Calculated properties

a calculation of effective masses (r2SCAN on HSE06+D3's structure, without spin-orbit coupling) predicts that GaOCl (Pca2$_{1}$) has a direction-averaged hole mass of 3.10 m0, a DOS effective mass of electrons m$_{de}$ of 0.47 m0, a m*$_{e}$ along the lightest axis of 0.38 m0, a m*$_{e}$ along the heaviest axis of 0.65 m0, an energy of the next band above the CBM at the same k-point, relative to the CBM of 3.17 eV and a valence-band DOS effective mass of 4.22 m0.

r2SCAN, averaged at 300 K gives CaTl$_{2}$O$_{2}$ (R$\bar{3}$m) a direction-averaged hole mass of 0.90 m0.

r2SCAN+rVV10, averaged at 300 K predicts that BaSe$_{2}$ (I4/mcm) has a direction-averaged hole mass of 0.55 m0.

r2SCAN+rVV10, averaged at 300 K predicts that Mg$_{2}$SrN$_{2}$ (P$\bar{3}$m1) has a direction-averaged hole mass of 1.27 m0.

r2SCAN+rVV10, averaged at 300 K predicts that PbCa$_{3}$Se$_{4}$ (I4/mmm) has a direction-averaged hole mass of 0.21 m0.

r2SCAN, averaged at 300 K gives chalcopyrite CdGeP$_{2}$ a direction-averaged hole mass of 0.34 m0.

r2SCAN, averaged at 300 K predicts that In$_{2}$Se$_{2}$S (R3m) has a direction-averaged hole mass of 0.91 m0.

r2SCAN, averaged at 300 K gives Sr2FeO3 (Immm) a direction-averaged hole mass of 1.642 m0.

r2SCAN, averaged at 300 K gives Zn$_{2}$CdLi$_{3}$Sb$_{3}$ (Imm2) a direction-averaged hole mass of 0.27 m0.

r2SCAN+rVV10, averaged at 300 K gives MnMgI$_{4}$ (R$\bar{3}$m) a direction-averaged hole mass of 1.38 m0.

r2SCAN, averaged at 300 K predicts that CuMn$_{2}$Li$_{4}$As$_{3}$ (P6$_{3}$/mmc) has a direction-averaged hole mass of 0.31 m0.

r2SCAN+rVV10, averaged at 300 K predicts that Ag$_{2}$BaGeSe$_{4}$ (I222) has a direction-averaged hole mass of 0.38 m0.

PBEsol, averaged at 300 K gives TeO$_{2}$ (P$\bar{4}$2$_{1}$m) a direction-averaged hole mass of 1.66 m0.

r2SCAN+rVV10, averaged at 300 K gives HfSeIBr (Pnma) a direction-averaged hole mass of 1.049 m0.

r2SCAN, averaged at 300 K predicts that FeTl$_{2}$BrF$_{4}$ (P4/mmm) has a direction-averaged hole mass of 1.35 m0.

r2SCAN, averaged at 300 K predicts that Rb2BiF5 (P4mm) has a direction-averaged hole mass of 2.17 m0.

r2SCAN+rVV10, averaged at 300 K predicts that AlAgS$_{2}$ (P$\bar{4}$m2) has a direction-averaged hole mass of 1.58 m0.

r2SCAN+rVV10, averaged at 300 K gives InScAg$_{2}$S$_{4}$ (R$\bar{3}$m) a direction-averaged hole mass of 0.71 m0.

r2SCAN, averaged at 300 K predicts that TaLiS$_{3}$ (R3c) has a direction-averaged hole mass of 0.84 m0.

r2SCAN+rVV10, averaged at 300 K predicts that Cd2AuAlTe4 (I-42m) has a direction-averaged hole mass of 0.58 m0.

In the lab, ZnSiP2 (I-42d) shows a hole mass of 0.4 m_e and an electron mass of 0.11 m_e. a calculation of effective masses (r2SCAN on HSE06+D3's structure, without spin-orbit coupling) gives chalcopyrite-type ZnSiP$_{2}$ a direction-averaged hole mass of 0.46 m0, a DOS effective mass of electrons m$_{de}$ of 0.45 m0, a m*$_{e}$ along the lightest axis of 0.27 m0, a m*$_{e}$ along the heaviest axis of 1.06 m0, an energy of the next band above the CBM at the same k-point, relative to the CBM of 0.64 eV and a valence-band DOS effective mass of 0.48 m0.

r2SCAN, averaged at 300 K predicts that CaMn2Bi2 (P-3m1) has a direction-averaged hole mass of 0.39 m0.

a calculation of effective masses (r2SCAN on HSE06's structure, without spin-orbit coupling) predicts that trigonal Y$_{2}$O$_{2}$S has a direction-averaged hole mass of 1.12 m0, a DOS effective mass of electrons m$_{de}$ of 1.09 m0, a m*$_{e}$ along the lightest axis of 0.64 m0, a m*$_{e}$ along the heaviest axis of 0.86 m0, an energy of the next band above the CBM at the same k-point, relative to the CBM of 2.39 eV and a valence-band DOS effective mass of 3.03 m0.

r2SCAN+D4, averaged at 300 K gives Mo$_{2}$TeS$_{3}$ (P3m1) a direction-averaged hole mass of 1.25 m0.